Calculations on the V + Ni system (two neutral atoms in free space) (lowest state found, referenced to the free atoms) with scalar-relativistic ωB97M-V (remark: not checked against measurements) yield a two-body interaction energy at 0.5 Å separation of 1100.2 eV, a two-body interaction energy at 0.6 Å separation of 560.6 eV, a two-body interaction energy at 0.7 Å separation of 305.5 eV, a two-body interaction energy at 0.8 Å separation of 176.7 eV, a two-body interaction energy at 0.9 Å separation of 104.7 eV and a two-body interaction energy at 1 Å separation of 61.78 eV.